At the r2SCAN+rVV10 level, an unsupported 5-cation-layer ZrO2 (101) slab cleaved from the tetragonal P42/nmc phase (Miller indices refer to a 3.6 × 3.6 × 5.2 Å cell, 1 O per 45 Å² cell on each surface replaced by 2 Cl each) (remark: not checked against measurements) shows a cation Bader charge averaged over cation layer 1 on both sides (layer 1 = outermost) of 2.64 e, a cation Bader charge averaged over cation layer 2 on both sides (layer 1 = outermost) of 2.69 e and a cation Bader charge averaged over cation layer 3 on both sides (layer 1 = outermost) of 2.69 e. At the r2SCAN+rVV10 level, a free-standing HfO2 slab (parent phase: monoclinic P21/c, orientation: (011), cation layers: 8) (H2O coverage of 1 per 37 Å² on each side) (remark: not checked against measurements) shows a cation Bader charge averaged over cation layer 1 on both sides (layer 1 = outermost) of 2.64 e, a cation Bader charge averaged over cation layer 2 on both sides (layer 1 = outermost) of 2.65 e, a cation Bader charge averaged over cation layer 3 on both sides (layer 1 = outermost) of 2.65 e and a cation Bader charge averaged over cation layer 4 on both sides (layer 1 = outermost) of 2.65 e. According to r2SCAN+rVV10, a free-standing Hf0.5Zr0.5O2 slab (parent phase: monoclinic P21/c, orientation: (100), cation layers: 6) (Hf planes alternating with Zr planes, each surface with 2 excess O bound as peroxo species per 27 Å² cell) (remark: not checked against measurements) has a cation Bader charge averaged over cation layer 1 on both sides (layer 1 = outermost) of 2.59 e, a cation Bader charge averaged over cation layer 2 on both sides (layer 1 = outermost) of 2.66 e and a cation Bader charge averaged over cation layer 3 on both sides (layer 1 = outermost) of 2.66 e. At the r2SCAN+rVV10 level, the 6-cation-layer brookite TiO2(001) slab in vacuum (H2O adsorbed on both surfaces at 7 per 50 Å² each, indexed to lattice parameters 9.2, 5.4 and 5.1 Å) (remark: not checked against measurements) shows a cation Bader charge averaged over cation layer 1 on both sides (layer 1 = outermost) of 2.35 e, a cation Bader charge averaged over cation layer 2 on both sides (layer 1 = outermost) of 2.35 e and a cation Bader charge averaged over cation layer 3 on both sides (layer 1 = outermost) of 2.35 e. According to r2SCAN+rVV10, a free-standing (100) film of 6 cation layers cut from θ (C2/m) Al2O3 (indexed on a 11.8 × 2.9 × 5.6 Å cell, 2×1 cell, with 1 NH3 taken up on each face per 33 Å² cell) (remark: not checked against measurements) has a cation Bader charge averaged over cation layer 1 on both sides (layer 1 = outermost) of 2.50 e, a cation Bader charge averaged over cation layer 2 on both sides (layer 1 = outermost) of 2.51 e and a cation Bader charge averaged over cation layer 3 on both sides (layer 1 = outermost) of 2.51 e.